Computed values

F on O's site in amorphous In-Ga-Zn oxide (In:Ga:Zn = 2:3:1), at an O site originally bonded to Ga at 1.87 Å, In at 2.12 Å, In at 2.14 Å; HISS (remark: a learned potential made the glass; not checked against measurements; one site in one model); Fermi level, counted upwards from the conduction band minimum, at which the ion takes two electrons and parts into a neutral O vacancy and a distant ion (charge +1): 0.13 eV